{"compound": "Si2IBr", "space_group": "P3m1", "method": "r2SCAN+rVV10", "volume per atom [Å3/atom]": 28.9}
{"compound": "thortveitite-type Sc2Ge2O7", "method": "HSE06", "volume per atom [Å3/atom]": 12.5}